Calculated properties

At the HSE06 hybrid DFT level, the complex formed by substitutional P on the Si site and substitutional Mg on the Si site in quartz (silicon(IV) oxide) (P3₂21, no. 154) (charge 0, spin 1/2, about C1 symmetry, nucleus: Si with 4 O at 1.60 to 1.65 Å, 1.65 Å from the atom with the most spin) (remark: HSE06, which gave the structure, may spread the hole too far; the isotropic part lacks core polarization) shows a ²⁹Si HFC Axx (principal value of smallest magnitude) of 32.1 MHz, a ²⁹Si principal hyperfine coupling constant (intermediate in magnitude) of 34.9 MHz and a ²⁹Si A-tensor eigenvalue of greatest magnitude of 35.3 MHz.
At the PBE0-D3(BJ) level, the gas-phase reaction Ta(OEt)5 + NH3 → Ta(NH2)(OEt)4 + EtOH (remark: not checked against measurements; the saddle lies below the separated products; the barrier from the reactants' complex may be much higher) shows a ΔH^‡ at 298 K for one step, referenced to isolated reactants of 8.9 kJ mol⁻¹ and a single-step activation entropy from isolated reactants at T = 298 K, p = 1 bar of -162 J/(mol K).